Computed values

Calculations on a C atom (bonded to 2 H, C and Al, and to Mo of the surface) of intact adsorbed AlEt3 on Mo(110) with one threefold-site O atom per two top-layer Mo atoms (2×1 periodicity) (θ = 0.89 nm⁻²) with RPBE ΔSCF on r2SCAN+rVV10 geometries (remark: its lab check passed, but had no case like this; at best metastable, as a reacted form is lower) yield a core-level C 1s binding energy (from the Fermi level, calibrated to one measured line) of 283.28 eV.
With HSE06 on r2SCAN geometries, we obtain for a Zn atom (bonded to 4 O; 3.27 Å from the defect) at an O vacancy holding two H (charge 0; as two H on metals; the missing O was bonded to 3 In and 1 Ga; nearest metals Ga at 1.8 Å, In at 2.3 Å, In at 2.7 Å, In at 2.7 Å and In at 3.4 Å) in a-InGaZnO (In:Ga:Zn = 3:1:1) (remark: such values missed their lab check; a learned potential made the glass) a quadrupole coupling C_Q of ⁶⁷Zn of 29.3 MHz.
With HSE06 ΔSCF on r2SCAN+rVV10 geometries, we obtain for a Sn atom (bonded to 4 N) of intact adsorbed Sn(NMe2)4 on bare Si(100) p(2×2) surface with tilted dimers (θ = 0.85 nm⁻²) (remark: not checked against measurements; at best metastable, as a reacted form is lower; less sure, as electrons probably drifted into a level that the hole pulls down) a core-level Sn 3d5/2 binding-energy shift (relative to Sn bonded to 4 N in gaseous Sn(NMe2)4) of 0.11 eV.
Calculations on a two-atom system of uncharged Si and Cu in free space (lowest electronic state found, classical scattering, repulsive part of the potential, vs. center-of-mass energy) with scalar-relativistic ωB97M-V (remark: not checked against measurements) yield a momentum-transfer cross section (at 100 eV) of 2.85 Å², a momentum-transfer cross section (at 300 eV) of 1.75 Å², a momentum-transfer cross section (at 1000 eV) of 0.879 Å² and a momentum-transfer cross section (at 3000 eV) of 0.408 Å².
With harmonic transition-state theory on RPBE//rev-vdW-DF2, we obtain for the reaction SiBr2N(CH3)2* → SiBrN(CH3)2* + Br* on Si-terminated ZrSi2(021) (axes c < a < b) (remark: no saddle, as the path falls straight to the products) a log10 of the forward rate constant in s⁻¹ (200 °C) of 11.0, a log10 of the forward rate constant in s⁻¹ (300 °C) of 11.3, a log10 of the forward rate constant in s⁻¹ (400 °C) of 11.5 and a log10 of the backward rate constant in s⁻¹ (300 °C, per site at unit coverages) of 4.1.
With scalar-relativistic ωB97M-V, we obtain for a two-atom system of uncharged Mn and Hf in free space (energies in the center-of-mass system, collision at zero impact parameter, lowest state found) (remark: not checked against measurements) a distance of closest approach (at 300 eV) of 0.833 Å, a distance of closest approach (at 1000 eV) of 0.628 Å and a distance of closest approach (at 3000 eV) of 0.4542 Å.
Calculations on the reaction CH2N* → CH2* + N* on Al-terminated Al3Ta(110) with optB88-vdW//rev-vdW-DF2 (remark: not checked against measurements) yield a reaction energy (each species adsorbed separately) of -0.25 eV.
Calculations on acid hydrolysis of the Si–N bond in the SiCN cluster model Si(NH₂)₃-N(CH₃)SiH₃ by aqueous H₃O⁺ (second alternative to the lowest reaction path found, via an associative mechanism, 3 extra explicit waters, c(etchant) = 1 mol/L) with ωB97M-V/SMD//B3LYP-D4 (remark: this method missed its lab check; ωB97M-V's Si-N barriers are far below those from measured etch rates) yield a Gibbs energy barrier at 25 °C (largest rise from the reactants or any minimum reached first) of 72.5 kJ/mol.